DFT results

| Compound | Case | Method | Remark | Result |
|---|---|---|---|---|
| gallium zinc oxide (amorphous, 2 Ga per 1 Zn) | Zn atom (bonded to 3 O; to 4 O without the defect; 2.46 Å from the defect) at an O vacancy holding one H (charge +1; as H on metal; the missing O was bonded to 2 Ga and 2 Zn; nearest metals Ga at 1.7 Å, Ga at 2.2 Å, Zn at 2.5 Å, Zn at 2.5 Å and Zn at 2.9 Å) | HSE06 on r2SCAN geometries | such values missed their lab check; a learned potential made the glass | ⁶⁷Zn quadrupolar coupling constant C_Q 54.8 MHz |
| indium zinc oxide (amorphous, 1 In per 5 Zn) | Zn atom (bonded to 4 O; 2.81 Å from the defect) at interstitial H (charge +1; as a hydroxyl; nearest metals Zn at 2.4 Å, Zn at 2.6 Å, Zn at 2.6 Å, Zn at 2.8 Å and Zn at 2.9 Å) | r²SCAN | such values missed their lab check; a learned potential made the glass; includes a lasting rearrangement of the glass | ⁶⁷Zn quadrupolar coupling constant C_Q 21.1 MHz; electric field gradient asymmetry parameter 0.60 |
| amorphous In-Zn oxide (In:Zn = 1:1) | Zn atom (bonded to 4 O at 1.99 to 2.06 Å), defect-free, quenched sample 6 | r2SCAN with semicore states | such values missed their lab check; a learned potential made the glass | ⁶⁷Zn quadrupolar coupling constant C_Q 37.0 MHz |
| gallium zinc oxide (amorphous, 1 Ga per 1 Zn) | Zn atom (bonded to 4 O; 2.70 Å from the defect) at interstitial H (charge -1; as a hydroxyl; nearest metals Ga at 2.5 Å, Zn at 2.6 Å, Zn at 2.7 Å, Ga at 2.7 Å and Ga at 3.6 Å) | HSE06 on r2SCAN geometries | such values missed their lab check; a learned potential made the glass; metals trap two of the electrons; includes a lasting rearrangement of the glass | ⁶⁷Zn quadrupolar coupling constant C_Q -18.4 MHz |
| gallium zinc oxide (amorphous, 1 Ga per 2 Zn) | Zn atom (bonded to 4 O; 2.10 Å from the defect) at an O vacancy with one H 3.9 Å away (charge -1; as H on metal; the missing O was bonded to 4 Zn; the metals nearest to the vacant site are Zn at 1.6 Å, Zn at 1.8 Å, Zn at 1.9 Å, Zn at 2.1 Å and Zn at 2.9 Å) | LAK on r2SCAN geometries | such values missed their lab check; a learned potential made the glass; it may ionize in a larger cell; metals trap two of the electrons, and in HSE06 such forms are almost never as stable as charge +1 | ⁶⁷Zn quadrupolar coupling constant C_Q -19.9 MHz |
| amorphous In-Ga-Zn oxide (In:Ga:Zn = 1:1:2) | Zn atom (bonded to 4 O at 1.93 to 2.06 Å), defect-free, quenched sample 7 | r2SCAN with semicore states | such values missed their lab check; a learned potential made the glass | ⁶⁷Zn quadrupolar coupling constant C_Q 16.2 MHz |
| amorphous multicomponent oxide with In, Ga and Zn cations in a mole ratio of 1:1:4 | Zn atom (bonded to 4 O; to 5 O without the defect; 2.41 Å from the defect) at interstitial H (charge +1; as a hydroxyl; nearest metals Zn at 2.4 Å, Zn at 2.5 Å, Zn at 2.5 Å, Zn at 2.7 Å and In at 3.2 Å) | HSE06 on r2SCAN geometries | such values missed their lab check; a learned potential made the glass | ⁶⁷Zn quadrupolar coupling constant C_Q -21.7 MHz |
| gallium zinc oxide (amorphous, 1 Ga per 5 Zn) | Zn atom (bonded to 4 O; 2.51 Å from the defect) at interstitial H (charge -1; as H on metal; nearest metals Zn at 1.7 Å, Zn at 2.0 Å, Zn at 2.4 Å, Zn at 2.5 Å and Zn at 2.9 Å) | LAK on r2SCAN geometries | such values missed their lab check; a learned potential made the glass; usually not the lowest form at this charge | ⁶⁷Zn quadrupolar coupling constant C_Q -21.9 MHz |
| indium zinc oxide (amorphous, 2 In per 1 Zn) | Zn atom (bonded to 4 O; 2.14 Å from the defect) at interstitial H (charge -1; as a hydroxyl; nearest metals Zn at 2.1 Å, Zn at 2.4 Å, In at 2.7 Å, In at 2.8 Å and In at 2.9 Å) | HSE06 on r2SCAN geometries | such values missed their lab check; a learned potential made the glass; it may ionize in a larger cell; metals trap two of the electrons, and in HSE06 such forms are almost never as stable as charge +1 | ⁶⁷Zn quadrupolar coupling constant C_Q 36.5 MHz |
| amorphous InGaZnO4 of low density (4.75 g/cm³) | Zn atom (bonded to 4 O; 2.86 Å from the defect) at an O vacancy holding two H (charge 0; as two H on metals; the missing O was bonded to 1 In and 3 Zn; nearest metals Zn at 1.8 Å, In at 1.9 Å, Zn at 2.0 Å, Zn at 3.2 Å and Zn at 3.2 Å) | r²SCAN | such values missed their lab check; a learned potential made the glass; includes a lasting rearrangement of the glass; the sign means little, as η is near 1 | ⁶⁷Zn quadrupolar coupling constant C_Q -22.2 MHz; electric field gradient asymmetry parameter 0.93 |
| amorphous multicomponent oxide with In, Ga and Zn cations in a mole ratio of 5:1:6 | Zn atom (bonded to 4 O; 3.24 Å from the defect) at an O vacancy (charge +2; the missing O was bonded to 2 In and 1 Ga; nearest metals Ga at 1.8 Å, In at 2.4 Å, In at 2.6 Å, Zn at 3.2 Å and In at 3.5 Å) | r²SCAN | such values missed their lab check; a learned potential made the glass | ⁶⁷Zn quadrupolar coupling constant C_Q 29.6 MHz; electric field gradient asymmetry parameter 0.48 |
| amorphous multicomponent oxide with In, Ga and Zn cations in a mole ratio of 1:3:6 | Zn atom (bonded to 4 O at 1.92 to 2.02 Å), defect-free quenched configuration #5 | r2SCAN with semicore states | such values missed their lab check; a learned potential made the glass | ⁶⁷Zn quadrupolar coupling constant C_Q 24.7 MHz |
| amorphous In-Zn oxide (In:Zn = 1:2) | Zn atom (bonded to 5 O; to 4 O without the defect; 3.92 Å from the defect) at an O vacancy (charge 0; the missing O was bonded to 1 In and 3 Zn; nearest metals Zn at 1.7 Å, Zn at 1.8 Å, In at 2.2 Å, Zn at 2.7 Å and In at 3.0 Å) | r²SCAN | such values missed their lab check; a learned potential made the glass; it may ionize in a larger cell; includes a lasting rearrangement of the glass | ⁶⁷Zn quadrupolar coupling constant C_Q 18.2 MHz; electric field gradient asymmetry parameter 0.31 |
| amorphous multicomponent oxide with In, Ga and Zn cations in a mole ratio of 2:1:3 | Zn atom (bonded to 5 O; 3.38 Å from the defect) at an O vacancy holding one H (charge +1; as H on metal; the missing O was bonded to 1 In and 2 Zn; nearest metals Zn at 1.8 Å, In at 2.0 Å, Zn at 2.6 Å, Zn at 3.4 Å and Zn at 3.4 Å) | HSE06 on r2SCAN geometries | such values missed their lab check; a learned potential made the glass | ⁶⁷Zn quadrupolar coupling constant C_Q 7.4 MHz |
| amorphous In-Ga-Zn oxide (In:Ga:Zn = 3:2:1) | Zn atom (neighbours O at 1.94, 2.00 and 2.09 Å; H at 1.53 Å; nearest metal Ga at 3.02 Å; 1.53 Å from the defect) at an O vacancy holding two H (charge 0; as two H on metals; the missing O was bonded to 1 In, 1 Ga and 1 Zn; nearest metals Ga at 1.8 Å, Zn at 1.9 Å, In at 2.2 Å, Ga at 3.2 Å and Ga at 3.5 Å) | r²SCAN | such values missed their lab check; a learned potential made the glass | ⁶⁷Zn quadrupolar coupling constant C_Q -31.5 MHz; electric field gradient asymmetry parameter 0.79 |
| amorphous multicomponent oxide with In, Ga and Zn cations in a mole ratio of 2:3:1 | Zn atom (bonded to 4 O at 1.95 to 2.04 Å), defect-free quenched configuration #8 | LAK on r2SCAN geometries | such values missed their lab check; a learned potential made the glass | ⁶⁷Zn quadrupolar coupling constant C_Q -20.0 MHz |
| amorphous In-Ga-Zn oxide (In:Ga:Zn = 2:1:2) | Zn atom (bonded to 4 O; 3.50 Å from the defect) at interstitial H (charge -1; as H on metal; nearest metals Zn at 1.7 Å, Zn at 1.7 Å, In at 3.2 Å, In at 3.2 Å and Zn at 3.5 Å) | r²SCAN | such values missed their lab check; a learned potential made the glass; usually not the lowest form at this charge | ⁶⁷Zn quadrupolar coupling constant C_Q 21.0 MHz; electric field gradient asymmetry parameter 0.81 |
| amorphous multicomponent oxide with In, Ga and Zn cations in a mole ratio of 1:4:1 | Zn atom (neighbours O at 1.91, 2.23 and 2.26 Å; H at 1.73 Å; nearest metal Ga at 2.91 Å; 1.73 Å from the defect) at an O vacancy holding two H (charge 0; as two H on metals; the missing O was bonded to 1 In, 1 Ga and 1 Zn; nearest metals Zn at 2.1 Å, Ga at 2.2 Å, In at 2.6 Å, Ga at 2.8 Å and Zn at 3.1 Å) | HSE06 on r2SCAN geometries | such values missed their lab check; a learned potential made the glass | ⁶⁷Zn quadrupolar coupling constant C_Q -35.5 MHz; electric field gradient asymmetry parameter 0.86 |
| gallium zinc oxide (amorphous, 5 Ga per 1 Zn) | Zn atom (bonded to 4 O; 3.48 Å from the defect) at interstitial H (charge +1; as a hydroxyl; nearest metals Ga at 2.4 Å, Ga at 2.4 Å, Ga at 2.8 Å, Ga at 3.0 Å and Ga at 3.1 Å) | r²SCAN | such values missed their lab check; a learned potential made the glass | ⁶⁷Zn quadrupolar coupling constant C_Q 35.7 MHz; electric field gradient asymmetry parameter 0.23 |
| indium zinc oxide (amorphous, 1 In per 3 Zn) | Zn atom (bonded to 4 O; 3.77 Å from the defect) at an O vacancy with one H 3.0 Å away (charge -1; as H on metal; the missing O was bonded to 1 In and 3 Zn; the metals nearest to the vacant site are Zn at 1.4 Å, Zn at 1.5 Å, In at 2.1 Å, Zn at 2.5 Å and Zn at 3.2 Å) | HSE06 on r2SCAN geometries | such values missed their lab check; a learned potential made the glass; it may ionize in a larger cell; metals trap two of the electrons, and in HSE06 such forms are almost never as stable as charge +1 | ⁶⁷Zn quadrupolar coupling constant C_Q 19.0 MHz |
| amorphous multicomponent oxide with In, Ga and Zn cations in a mole ratio of 5:1:3 | Zn atom (bonded to 4 O; 3.64 Å from the defect) at an O vacancy holding two H (charge 0; as two H on metals; the missing O was bonded to 2 In, 1 Ga and 1 Zn; nearest metals Zn at 2.1 Å, Ga at 2.1 Å, In at 2.2 Å, In at 2.3 Å and In at 3.4 Å) | LAK on r2SCAN geometries | such values missed their lab check; a learned potential made the glass | ⁶⁷Zn quadrupolar coupling constant C_Q -17.3 MHz |
| amorphous In-Ga-Zn oxide (In:Ga:Zn = 10:1:1) | Zn atom (bonded to 5 O; to 4 O without the defect; 3.98 Å from the defect) at interstitial H (charge -1; as H on metal; nearest metals In at 1.9 Å, In at 2.1 Å, Ga at 2.3 Å, Ga at 2.6 Å and In at 2.8 Å) | HSE06 on r2SCAN geometries | such values missed their lab check; a learned potential made the glass; usually not the lowest form at this charge | ⁶⁷Zn quadrupolar coupling constant C_Q 23.4 MHz |
| amorphous In-Ga-Zn oxide (In:Ga:Zn = 3:1:1) | Zn atom (bonded to 4 O; 2.66 Å from the defect) at an O vacancy (charge 0; the missing O was bonded to 1 In and 2 Ga; nearest metals In at 1.5 Å, Ga at 1.6 Å, Ga at 2.4 Å, Zn at 2.7 Å and In at 3.4 Å) | LAK on r2SCAN geometries | such values missed their lab check; a learned potential made the glass | ⁶⁷Zn quadrupolar coupling constant C_Q -15.4 MHz |
| amorphous In-Ga-Zn oxide (In:Ga:Zn = 3:1:2) | Zn atom (bonded to 5 O; 2.77 Å from the defect) at interstitial H (charge -1; as H on metal; nearest metals In at 1.9 Å, In at 2.0 Å, Zn at 2.3 Å, Zn at 2.8 Å and In at 3.2 Å) | LAK on r2SCAN geometries | such values missed their lab check; a learned potential made the glass; usually not the lowest form at this charge | ⁶⁷Zn quadrupolar coupling constant C_Q 28.0 MHz |